Computed values

BaCu2O2 (No. 141), ε_biax = +3% in the (110) plane, all other strains zero by PET-OMAD-S (machine-learned potential) => strain energy 14.95 meV per atom, mean in-plane normal stress in the tension-positive convention 4.549 GPa
AgHgSI (No. 51), +0.8% (001) biaxial strain by DFT (r2SCAN) => strain energy 0.262 meV per atom, mean in-plane normal stress in the tension-positive convention 0.191 GPa
ordered Cd0.25Hg0.25Zn0.5Te (No. 6), +2.4% (001) biaxial strain by Stillinger-Weber (force field) => strain energy 8.473 meV per atom, mean in-plane normal stress in the tension-positive convention 1.793 GPa
ordered HgSe0.75Te0.25 (No. 160), -1% (0001) biaxial strain by Stillinger-Weber (force field) => strain energy 1.401 meV per atom, mean in-plane normal stress in the tension-positive convention -0.762 GPa
ordered Cs0.75Rb0.25SnBi (No. 8), uniaxially strained by -4.5% along [001], zero transverse strain by DFT (r2SCAN) => strain energy 10.93 meV per atom, uniaxial stress (+ tensile, − compressive) -1.789 GPa
Sc2Ni9Ga (No. 123), +1.2% (001) biaxial strain by DFT (r2SCAN) (remark: doubtful) => strain energy 2.081 meV per atom, mean in-plane normal stress in the tension-positive convention 2.291 GPa
ordered Ga0.75Al0.25As0.75Sb0.25 (No. 160), -2.4% (0001) biaxial strain by DFT (PBEsol) => strain energy 13.61 meV per atom, mean in-plane normal stress in the tension-positive convention -3.798 GPa
Cu4AlGa2BS8 (No. 5), -0.5% (001) biaxial strain by MACE-MPA-0 (machine-learned potential) => strain energy 0.401 meV per atom, mean in-plane normal stress in the tension-positive convention -0.725 GPa
HfZrTa2NbC5 (No. 44), +3% (001) biaxial strain by PET-OMAD-S (machine-learned potential) => strain energy 31.97 meV per atom, mean in-plane normal stress in the tension-positive convention 14.50 GPa
HfO2 (Pbcn), -0.75% uniaxial strain along [001] by SevenNet-0 (machine-learned potential) => strain energy 0.454 meV per atom, uniaxial stress (+ tensile, − compressive) -1.560 GPa
Y2C3N6 (No. 167), ε_biax = +3.6% in the (0001) plane, all other strains zero by PET-OMat-S (machine-learned potential) => strain energy 15.96 meV per atom, mean in-plane normal stress in the tension-positive convention 4.073 GPa
Ag3AuCd2O8 (No. 2), -2.4% (010) biaxial strain by DFT (PBEsol) => strain energy 8.584 meV per atom, mean in-plane normal stress in the tension-positive convention -4.543 GPa
Pb4Cu4TeSSe4 (P-1), -2.4% biaxial strain in the (100) plane by DFT (r2SCAN) => strain energy 4.171 meV per atom, mean in-plane normal stress in the tension-positive convention -1.124 GPa
L12 CrPd3 (No. 221), +0.8% (001) biaxial strain by hybrid DFT (HSE06) (remark: doubtful) => strain energy 0.471 meV per atom, mean in-plane normal stress in the tension-positive convention 1.086 GPa
anatase (titania), -1% (001) biaxial strain by GFN1-xTB (tight binding) => strain energy 1.402 meV per atom, mean in-plane normal stress in the tension-positive convention -2.188 GPa
In6WO12 (R-3), -0.75% biaxial strain in the (11-20) plane by DFT (PBEsol) => strain energy 1.230 meV per atom, mean in-plane normal stress in the tension-positive convention -1.893 GPa
Ti3Te4 (No. 148), +2% (0001) biaxial strain by hybrid DFT (HSE06) => strain energy 2.511 meV per atom, mean in-plane normal stress in the tension-positive convention 0.914 GPa
rhombohedral BiAlO3, -0.5% (11-20) biaxial strain by DFT (r2SCAN) => strain energy 0.628 meV per atom, mean in-plane normal stress in the tension-positive convention -1.476 GPa
TiSnPt2S8 (No. 12), +0.8% axial strain in the [001] direction by DFT (PBEsol) => strain energy 0.235 meV per atom, uniaxial stress (+ tensile, − compressive) 0.540 GPa
Ca3ScAu4 (P4/mmm), -3% biaxial strain in the (001) plane by DFT (PBEsol) (remark: doubtful) => strain energy 11.11 meV per atom
CrGa (No. 221), -0.8% axial strain in the [111] direction by MACE-MPA-0 (machine-learned potential) => strain energy 0.552 meV per atom, uniaxial stress (+ tensile, − compressive) -1.546 GPa
Cd5ZnSSe5 (P3m1), -3% biaxial strain in the (0001) plane, other dimensions held by DFT (r2SCAN) (remark: doubtful: two programs disagree under PBEsol) => strain energy 20.26 meV per atom
Si5Ge6C (P3m1), +1.5% uniaxial strain along [0001] by GFN1-xTB (tight binding) => strain energy 1.947 meV per atom, uniaxial stress (+ tensile, − compressive) 1.920 GPa
Ti6CoPt (I4/mmm), +1% biaxial strain in the (001) plane by hybrid DFT (HSE06) => strain energy 1.805 meV per atom, mean in-plane normal stress in the tension-positive convention 2.059 GPa
ordered Ga0.625Al0.375P (No. 38), uniaxially strained by -3% along [001], zero transverse strain by GFN1-xTB (tight binding) => strain energy 6.480 meV per atom, uniaxial stress (+ tensile, − compressive) -3.126 GPa
ordered Hg0.75Zn0.25S0.5Te0.5 (No. 156), ε_biax = +2.4% in the (0001) plane, all other strains zero by vdW-DF2 => strain energy 10.06 meV per atom, mean in-plane normal stress in the tension-positive convention 1.924 GPa
YGe2 (No. 141), +2% (001) biaxial strain by PET-OMat-S (machine-learned potential) => strain energy 6.820 meV per atom, mean in-plane normal stress in the tension-positive convention 2.335 GPa
Ga4P2AsSb (P3m1), -1.5% biaxial strain in the (0001) plane by GFN1-xTB (tight binding) => strain energy 4.803 meV per atom, mean in-plane normal stress in the tension-positive convention -2.155 GPa
WVO4 (No. 109), uniaxially strained by +3% along [100], zero transverse strain by MACE-MPA-0 (machine-learned potential) => strain energy 9.390 meV per atom, uniaxial stress (+ tensile, − compressive) 8.127 GPa
Ti2Co3Al (No. 123), -0.75% (001) biaxial strain by MACE-MPA-0 (machine-learned potential) => strain energy 0.998 meV per atom, mean in-plane normal stress in the tension-positive convention -1.634 GPa
MgPbSnTe3 (No. 156), -1.5% axial strain in the [0001] direction by DFT (PBEsol) => strain energy 0.735 meV per atom, uniaxial stress (+ tensile, − compressive) -0.581 GPa
barium manganese arsenide (No. 139), +1% (100) biaxial strain by MACE-MPA-0 (machine-learned potential) => strain energy 1.588 meV per atom, mean in-plane normal stress in the tension-positive convention 1.205 GPa